Calculated properties

| crystal | symmetry | case | theory | remark | surface energy [J/m^2] |
|---|---|---|---|---|---|
| orthorhombic LGSe (100) | - | - | r2SCAN+rVV10 | - | 0.54 |
| Li3Ag3Sn | R3m | (11-20) surface | r2SCAN+rVV10 | - | 0.87 |
| CaIrO3 | Pnma | (301) surface | DFT-r2SCAN | - | 1.49 |
| rhombohedral selenium hexafluoride (SeF6) | R-3 | (11-20) surface | r2SCAN+rVV10 | - | 0.12 |
| triclinic Pd13B2 (-111) | P-1 | - | DFT-r2SCAN | - | 1.75 |
| rhombohedral Sc3Fe8Al (10-11) | R3m | - | DFT-r2SCAN | - | 2.05 |
| tetragonal V5SiC2 (105) | I4/mcm | - | DFT-r2SCAN | - | 3.32 |
| hexagonal Mn2Si (0001) | P6_3/mmc | - | DFT-r2SCAN | perhaps lowered by a distortion | 1.68 |
| orthorhombic AgCdGaTe3 (310) | C222_1 | - | r2SCAN+rVV10 | - | 0.39 |
| tetragonal magnesium zirconate (MgZrO3) | I4/mcm | (211) surface | DFT-r2SCAN | perhaps lowered by a distortion | 0.08 |
| orthorhombic Ca3Au3In (131) | Cmcm | - | DFT-r2SCAN | - | 0.75 |
| monoclinic Ba2Sn3O8 (110) | C2/m | - | DFT-r2SCAN | - | 0.86 |